First-principles data

With PBEsol, we obtain for orthorhombic Ba3SrSi2O8 (Amm2, No. 38) a formation energy of -2.86 eV atom⁻¹.
Calculations on trigonal Fe-Mn-Ni compound Fe8MnNi (P3m1, No. 156) with r2SCAN yield a formation energy of 0.15 eV atom⁻¹.